Computed values

CrMoC (space group #14) / r2SCAN meta-GGA / minimum chromium–carbon bond distance d_min: 2.01 Å / minimum molybdenum–carbon bond distance d_min: 2.08 Å
SrSi₇N₁₀ (space group #7) / r2SCAN meta-GGA / band gap pressure coefficient: 30.4 meV/GPa / calculated band-gap deformation potential dE_g/d ln V: -4.97 eV / calculated logarithmic volume derivative of the minimum direct bandgap: -6.94 eV / bulk modulus −V(∂P/∂V): 164 GPa